We ran r²SCAN+rVV10 on I8In2Pb (#12) and found that its n(Pb 6s) per atom summed over filled states is 2.0, its normalized first moment of the occupied Pb 6s projected density of states about the VBM is -6.88 eV, its n(Pb 6p) per atom summed over filled states is 1.6, its n(In 5s) per atom summed over filled states is 1.0, its normalized first moment of the occupied In 5s projected density of states about the VBM is -5.80 eV and its n(In 5p) per atom summed over filled states is 1.6.

When La2BiO5 (C2) is calculated with r2SCAN, the shortest Bi–O bond length is 2.12 Å and the shortest La–O bond length is 2.26 Å.

We ran r2SCAN on AgSb2Ti6 (#189) and found that its resistivity × MFP, worst axis is 56.4 ×10⁻¹⁶ Ω m².

We ran r2SCAN on Y4ScPd5 (P4/mmm) and found that its Bader partial charge averaged over Y sites is 1.64 e, its Bader partial charge averaged over Sc sites is 1.60 e and its Bader partial charge averaged over Pd sites is -1.64 e.

When NbSbTi6 (#38) is calculated with r2SCAN, the density of states at the Fermi level is 0.80 per eV per atom.

When Al3Sc2Zn (#69) is calculated with r2SCAN (remark: metallic, and in good metals electrons carry most of the heat), the bulk-to-shear modulus ratio is 1.21, the compressional wave velocity is 7.16 km/s, the transverse acoustic velocity is 4.49 km/s, the mean sound speed is 4.94 km/s, the Debye temperature is 562 K and the minimal lattice thermal conductivity (k_min) is 1.3 W/(m·K).

We ran r²SCAN + SOC on MnRuPdSn (I-4m2) and found that its magnetocrystalline anisotropy coefficient is 1.48 MJ/m³ and its magnetic anisotropy ΔE is 0.58 meV per magnetic atom.

When Ga9Pt2Tm3 (#71) is calculated with r2SCAN, the mean Bader atomic volume of thulium is 15.9 Å3, the mean Bader atomic volume of platinum is 23.0 Å3 and the mean Bader atomic volume of gallium is 17.3 Å3.